Calculated properties

Within HISS, a Ge vacancy near the interface of SiO2 on Si0.5Ge0.5(001) strained to Si (2.0 Å into the Si0.5Ge0.5 from interface 2, at a site bonded to 1 Ge + 3 Si) (remark: one site in one model; one charge is only metastable; the defect moves or rebonds away from this site; includes a wider rearrangement of the stack; not converged with the cell's size; the same calculation in HSE06 missed its lab check) is found to have a transition level above valence band of Si0.5Ge0.5 (+2/0) of -0.81 eV, a transition level above valence band of Si0.5Ge0.5 (+1/0) of -1.02 eV and a transition level above valence band of Si0.5Ge0.5 (0/-1) of 1.30 eV.